{"compound": "Y2FeAl4Ga2", "space_group": "I4/mmm, #139", "method": "WC", "remark": "doubtful: it includes the strain energy of another functional's geometry", "Y2FeGa6–Y2FeAl6 mixing energy (Fm-3m endmembers as reference) [meV per atom]": -1.765}